Calculated properties

Stillinger-Weber (force field) run on Cd3HgSTe3 (Pm) finished: shear modulus (Hill average) = 20.86 GPa, Young's modulus (Hill average) = 54.36 GPa, Poisson's ratio (Hill average) = 0.303, longitudinal speed of sound in a polycrystal = 3.426 km/s, transverse speed of sound in a polycrystal = 1.821 km/s, elastic Debye temperature = 191.9 K
PBEsol run on K2AgF3 (Immm) finished: volume = 17.1 Å³/atom
HSE06 run on GePb2Te3 (P-3m1), at 6 GPa finished: volume = 28.6 Å³/atom
r²SCAN+D3(BJ)-ATM run on Ge2N2O (Cmc2_1), ε_[010] = +3%, uniaxial finished: static permittivity = 7.2
optB86b-vdW run on W3Ta2C5 (P-6m2) finished: energy of formation = -0.26 eV/atom
HSE06 run on wurtzite AlP (P63mc) finished: theoretical smallest direct gap = 3.244 eV; vs observed: AlP (zincblende, F-43m): smallest direct gap 3.62 eV (300 K, excitonic gap, photoluminescence)
PBEsol run on VNbCN (P4/nmm) finished: volume = 9.8 Å³/atom
HSE06 run on Ag2LiSbTe4 (I-42m) (remark: doubtful) finished: mean electron mass = 0.15 m_e